DFT results

Compound, System, Theory, Remark, "Infrared band strength per cell, summed over the two in-plane axes [km/mol]"
(101) surface of α-cristobalite SiO₂ with 4.9 Q³ silanols/nm², "band of the O-H stretch of weakly hydrogen-bonded OH bonded to Si (the higher in wavenumber of 2 such; 2 modes per cell) at the reacting site before the step O-SiMe3* + BCl3 → O-BCl2* + SiMe3Cl (earlier: SiMe3(NMe2) binds at O-H and loses NMe2 as HNMe2), lateral cell size 1.6 nm²", GGA-PBEsol, "not checked against measurements; rough, from few k-points", 890